First-principles data

Formula; Case; Method; Remark; Result
bare Ta(110); "surface Ta atom (bonded to 10 Ta, and to 2 Cl and Mo of the adsorbate; 0.1 Å above the adsorbate-free surface's top heavy atom; one of 2 alike) beside intact adsorbed MoCl5, coverage 0.81 per nm²"; RPBE ΔSCF on r2SCAN+rVV10 geometries; "its lab check passed, but had no case like this; at best metastable, as a reacted form is lower"; "Ta 4f7/2 core-level binding energy relative to EF (calibrated against one experimental peak) 22.28 eV; ΔEB(Ta 4f7/2) relative to the substrate line 0.71 eV"
uncovered, distorted (100) face of TaN in its cubic phase; "surface Ta atom (bonded to 5 N, and to 2 C of the adsorbate; 0.6 Å below the adsorbate-free surface's top heavy atom; one of 2 alike) beside intact adsorbed benzene, coverage = 0.65/nm2"; RPBE ΔSCF on r2SCAN+rVV10 geometries; "its lab check passed, but had no case like this; the thin slab distorts; the surface is metastable, as it has a lower form; the slab is probably too thin, so it may be 0.4 eV off; its calibration, in a metal, may not carry over"; Ta 4f7/2 core-level binding energy relative to EF (calibrated against one experimental peak) 23.78 eV